First-principles data

Q: What does r²SCAN+rVV10 give for Sc,Ta co-doped antipolar orthorhombic Pbca HfO2 with 6.25% Sc and 6.25% Ta on the cation sites (stress-free, one quasi-random Hf28Sc2Ta2O64 cell) (remark: not checked against measurements)?
A: The calculated electronic band gap (counting any defect levels) is 4.25 eV.

Q: What does r²SCAN+rVV10 give for polar orthorhombic HfO2 (space group 29) with cation-site Al at 6.25% and compensating O vacancies on 1.56% of the O sublattice ((001) film at -2% biaxial strain, one quasi-random Hf30Al2O63 cell) (remark: not checked against measurements)?
A: The calculated electronic band gap (counting any defect levels) is 4.35 eV.